DFT results

Calculations on Mg_{Al}-F_{O} in rhombohedral perovskite lanthanum aluminum oxide (in the q = 0 charge state) with DFT-r2SCAN yield a Bader charge of O (mean over 2 atoms 3.3 Å from the defect's centre) of -1.56 e, a Bader charge of O (one atom 3.4 Å from the defect's centre) of -1.56 e, a Bader charge of O (one atom 3.5 Å from the defect's centre) of -1.56 e, a Bader charge of O (one atom 4.8 Å from the defect's centre) of -1.57 e and a Bader charge of Al (one atom 4.8 Å from the defect's centre) of 2.51 e.